When BaSrTiPbO6 [Pmm2] is calculated with r2SCAN meta-GGA, the heat of formation is -2.64 eV/atom.
We ran PET-MAD-S 1.6 (machine-learned potential) on Mg5Au [R32] and found that its heat of formation is -0.19 eV/atom.
When Ga3PAs2 [Pmn21] is calculated with DFT (PBEsol), the heat of formation is -0.34 eV/atom.
We ran r2SCAN meta-GGA on ordered Sn₀.₅Ge₀.₅O₂ [I4̄m2] and found that its heat of formation is -1.74 eV/atom.
We ran DFT (PBE) on K3TaNb2O9 [Amm2] and found that its heat of formation is -2.58 eV/atom.
We ran r2SCAN+D3(BJ)-ATM on Li₂VAlO₄ [Pmmn] (remark: doubtful: it includes the strain energy of another functional's geometry) and found that its heat of formation is -2.68 eV/atom.
We ran PBE+D3 on a two-dimensional (2D) nanosheet of AlB₃N₄ and found that its heat of formation is -0.90 eV/atom.
When Pt4Ni2Si3 [Amm2] is calculated with PET-OMat-S (machine-learned potential), the heat of formation is -0.63 eV/atom.
When SrHf₅ [P2/m] is calculated with PET-OMat-S (machine-learned potential), the heat of formation is 0.35 eV/atom.
We ran PBE+D3(BJ) on W₄S₃O₅ [Cm] and found that its heat of formation is -1.49 eV/atom.
When Hf₃VSe₈ [C2/m] is calculated with PBE+D3(BJ) (remark: doubtful), the heat of formation is -1.12 eV/atom.
We ran BLYP on La₂MgIn₉ [P3̄m1] (remark: doubtful: it includes the strain energy of another functional's geometry) and found that its heat of formation is -0.25 eV/atom.
When CaPd₂Ge₂ [I4/mmm] is calculated with DFT-LDA (remark: doubtful: it includes the strain energy of another functional's geometry), the heat of formation is -0.73 eV/atom.
When Mg2Sc2InGaC4 [I-42m] is calculated with PET-OMat-S (machine-learned potential), the heat of formation is 0.46 eV/atom.
We ran DFT (PBEsol) on a sheet of BiSb3Te5Se and found that its heat of formation is -0.13 eV/atom.
We ran DFT (PBE) on ordered Si₀.₅Ge₀.₅ [Pmma] and found that its heat of formation is 0.02 eV/atom.
We ran r2SCAN meta-GGA on a sheet of 2H-TaS2 [P63/mmc] (1 layer) (remark: doubtful: it includes the strain energy of another functional's geometry) and found that its heat of formation is -1.20 eV/atom.
When a two-dimensional (2D) nanosheet of PdNb₂Se₆ is calculated with PW91 (remark: doubtful: it includes the strain energy of another functional's geometry), the heat of formation is -0.71 eV/atom.
When In3NAsSb [P3m1] is calculated with DFT (PBE), the heat of formation is 0.17 eV/atom.
We ran MACE-MPA-0+D3(BJ) (machine-learned potential) on ZnBi₂O₆ [Pmn2₁] and found that its heat of formation is -1.06 eV/atom.
When BaAl₂Si₂ [Pnma] is calculated with revPBE (remark: doubtful: it includes the strain energy of another functional's geometry), the heat of formation is -0.36 eV/atom.
When YNbO4 [P2/c] is calculated with DFT (PBE), the heat of formation is -3.15 eV/atom.
We ran DFT (PBE) on ilmenite NaBiO3 [R-3] and found that its heat of formation is -1.18 eV/atom.
When L10 TiGa is calculated with DFT (PBEsol), the heat of formation is -0.53 eV/atom.